First-principles data

When ZrTiSe3Te (Pm) is calculated with rev-vdW-DF2, the density of states within about 0.4 eV of the Fermi level is 0.343 states/eV per atom.

We ran DFT-r2SCAN on substitutional Ga on the Si site (Ga_Si) (next to 1 Hf, 3 Ni, 1 Si and 4 Zr) in Hf2ZrNi2Si3 (C2/m, #12) (x_Ga = 16.7%) and found that its density of states within about 0.4 eV of the Fermi level is 0.559 states/eV per atom.